Simulation summary

| Formula | Space group | Functional | Mean atomic volume [Å^3/atom] |
|---|---|---|---|
| K2Au3S2I | R-3m | DFT-r2SCAN | 30.4 |
| HfTi3Ir4Sn4 | P-43m | DFT-r2SCAN | 20.0 |